First-principles data

- La2YInO6 (space group P21/c): r2SCAN meta-GGA electric field gradient Vzz at La -14.8 ×10²¹ V/m², asymmetry parameter η of the La EFG tensor 0.51, abs(CQ) for La 73.7 MHz, maximum lanthanum nuclear quadrupole resonance (NQR) frequency 15.3 MHz, electric field gradient Vzz at Y 2.89 ×10²¹ V/m², asymmetry parameter η of the Y EFG tensor 0.54
- Sr2Mn(BO3)2 (space group R-3m): r²SCAN+U electric field gradient Vzz at Sr 8.91 ×10²¹ V/m², asymmetry parameter η of the Sr EFG tensor 0.00, abs(CQ) for Sr 65.7 MHz, maximum strontium nuclear quadrupole resonance (NQR) frequency 11.0 MHz, electric field gradient Vzz at Mn -1.80 ×10²¹ V/m², asymmetry parameter η of the Mn EFG tensor 0.01
- rhombohedral Co7Y3Si2 (space group R-3m): r2SCAN meta-GGA electric field gradient Vzz at Si -3.62 ×10²¹ V/m², asymmetry parameter η of the Si EFG tensor 0.00
- rhombohedral C12H24B2F8Na5NdO21 (space group R32): r²SCAN+rVV10 electric field gradient Vzz at B -0.186 ×10²¹ V/m², asymmetry parameter η of the B EFG tensor 0.00, abs(CQ) for B 0.182 MHz, maximum boron nuclear quadrupole resonance (NQR) frequency 0.091 MHz